Simulation summary

r2SCAN+D3(BJ) gives SbO<sub>2</sub> (space group C2/m) a d<sub>avg</sub> (O site to first-shell neighbours) of 1.969 Å.